{"formula": "cubic gallium(III) arsenide", "case": "Pt_Ga, charge 0, spin 3/2, about Td symmetry, nucleus: As with 4 Ga at 2.45 to 2.46 Å, 10.12 Å from the atom with the most spin, mean of 12 alike", "xc": "HSE", "remark": "the ground state is unsure", "quadrupole coupling eQVzz/h of ⁷⁵As [MHz]": 1.13, "net spin on the atom (in its Voronoi cell) [electrons]": 0.007, "net p spin on the atom (in its PAW sphere) [electrons]": 0.004}